Simulation summary

compound & system & method & electron affinity [eV] \\
\hline
TiSnS4 & atomically thin sheet, +3% in-plane biaxial strain & PBE+SOC & 6.34 \\